DFT results

With r2SCAN0, we obtain for a Cl dopant on a S site (ClS) in trigonal CsCu₃S₂ in No. 164 (1/12 substitution) (remark: doubtful) a theoretical widest gap near the Fermi level of 2.032 eV.
Calculations on a Cl dopant on a Se site (ClSe) (site 4 of 4) in triclinic Se₂F in No. 1 (12.5% Cl-doped) with r2SCAN+D3(BJ) (remark: doubtful) yield a net spin moment of the cell of 0.500 μB and a largest spin moment on one atom of 0.105 μB.
With BEEF-vdW, we obtain for a Ga dopant on a Li site (GaLi) in rhombohedral Li₂BaMg₂Si₂ in No. 166 (1/14 substitution) (remark: doubtful: it includes the strain energy of another functional's geometry) a substitution energy of 0.19 eV.
Calculations on monoclinic Sc₃SiSe₂ in No. 15 with r²SCAN yield a density of states within about 0.4 eV of the Fermi level of 0.332 states/eV per atom.
With GGA-PBEsol, we obtain for a neutral Co-on-Hf antisite defect (CoHf) (12-fold site) in orthorhombic Hf₃Co₄Ge₄ in No. 71 (simulation box of 33 atoms) a density of states within about 0.4 eV of the Fermi level of 0.780 states/eV per atom, a spin polarisation near the Fermi level of -3.74 %, a net spin moment of the cell of 1.284 μB and a largest spin moment on one atom of 0.946 μB.
With r²SCAN, we obtain for a neutral N vacancy (VN) (site 2 of 2) in trigonal Al₂NP in No. 156 (vs. pure elements, 32 atoms/cell) a defect formation energy of 4.40 eV.
With LDA (VWN), we obtain for monoclinic Co₃Ni₈ in No. 12 a net moment of 0.89 μB/atom.
With r²SCAN, we obtain for the (001) surface plane of monoclinic Au₄Cu₂Zn₃ in No. 12 (t_film = 11.8 Å) a work function of 4.58 eV.
Calculations on orthorhombic HfCo₆Zn₅ in No. 65 with MACE-MPA-0 (machine-learned potential) yield a bulk modulus of 164 GPa.
Calculations on a Ga dopant on a Si site (GaSi) (6-fold site) in rhombohedral BaAu₆Si₈ in No. 148 (1/16 substitution) with r²SCAN yield a lattice constant a of 9.081 Å, a lattice constant c of 12.19 Å, a mean distance from the doped site to its 6 nearest neighbours of 2.557 Å and a change in volume per atom of 0.780 %.
With GAM, we obtain for trigonal Mg₂Al₂Se₃Te₂ in No. 164 a mean electron mass of 0.32 m_e.
With r²SCAN, we obtain for the (010) surface plane of orthorhombic Rh₂B in No. 62 (t_film = 3.8 Å) a surface energy of 1.93 J/m2.
Calculations on monoclinic Ba₂GeTe₄ in No. 11 with GGA-PBEsol yield a hole mass (harmonic mean over directions) of 0.198 m_e, a shear modulus (Hill average) of 10.12 GPa, a Young's modulus (Hill average) of 26.87 GPa, a highest zone-centre vibration of the computed cell of 229.4 cm⁻¹, a Poisson's ratio (Hill average) of 0.327 and a longitudinal speed of sound in a polycrystal of 2.659 km/s.
With M11-L, we obtain for tetragonal BaYSb in No. 139 a density of states within about 0.4 eV of the Fermi level of 1.363 states/eV per atom.
Calculations on the (001) surface of Ti5In6 in Immm (19.8 Å film) with r²SCAN yield a density of states within about 0.2 eV of the Fermi level of 0.869 states/eV per atom.
Calculations on orthorhombic HfW₂TiO₈ in No. 44 with PBEsol+DMFT yield a largest lasting moment of a d shell in the paramagnet of 0.136 μB and a largest instantaneous moment of a d shell of 1.230 μB.
With HSE, we obtain for the (001) surface plane of tetragonal Pd₈Al in No. 139 (t_film = 3.9 Å) a density of states within about 0.2 eV of the Fermi level of 0.622 states/eV per atom.
With SCAN+rVV10, we obtain for tetragonal MgHf₂Ni₉ in No. 123 a density of states within about 0.4 eV of the Fermi level of 0.571 states/eV per atom, a spin polarisation near the Fermi level of -37.59 % and a largest spin moment on one atom of 0.540 μB.
With HISS, we obtain for the (100) surface plane of tetragonal TiCoAl in No. 107 (t_film = 7.0 Å) a theoretical band gap of 0.00 eV.
With AM05, we obtain for a Pt dopant on a Nb site (PtNb) in layered lithium niobite (1/8 substitution) (remark: doubtful: it includes the strain energy of another functional's geometry) a substitution energy of 6.31 eV.
With GGA-PBEsol, we obtain for tetragonal Rh₅Zn₄Si in No. 123 a theoretical band gap of 0.00 eV.
With HISS, we obtain for a neutral P interstitial in LaRh2P2 in P3221 (30-atom cell) a density of states within about 0.4 eV of the Fermi level of 0.320 states/eV per atom.
Calculations on the (100) surface plane of tetragonal KLiZnTe₂ in No. 119 (t_film = 4.3 Å) with HSE yield a theoretical smallest direct gap of 2.762 eV.
Calculations on monoclinic Pt₂Fe₂NiSi₂ in No. 8 with GGA-PBEsol (remark: doubtful: the cell and its end members may not have kept one structure) yield an energy of mixing from Pt2Ni3Si2 and Pt2Fe3Si2 in the C2/m structure of 22.60 meV/atom.